## monoclinic ZrO2 (P21/c), Cl on O's site next to Mg on Zr's site, charge 0, spin 1/2, on the O site with 3 Zr at a mean 2.09 Å, about C1 symmetry, nucleus: Zr with 7 O at 2.09 to 2.21 Å and 1 Cl at 3.26 Å, 2.14 Å from the atom with the most spin
DD-PBE0 on HSE06 geometries results
remark: this charge is never the stable one; the isotropic part is numerically unsure by about 3 MHz; the isotropic part lacks core polarization
isotropic ⁹¹Zr hyperfine coupling a: 10.6 MHz

## HfZrO4 (Pc), fluorine-on-oxygen substitution next to a tungsten-on-hafnium substitution, polar orthorhombic phase, Hf and Zr in alternate (001) planes, charge 0, spin 3/2, on the O site with 2 Hf and 1 Zr at a mean 2.11 Å, about C1 symmetry, nucleus: Zr with 7 O at 2.04 to 2.29 Å, 3.42 Å from the atom with the most spin
PBEsol on HSE06 geometries results
remark: hardly checked against measurements for such a metal; the isotropic part is numerically unsure by about 3 MHz; the isotropic part lacks core polarization
isotropic ⁹¹Zr hyperfine coupling a: -5.99 MHz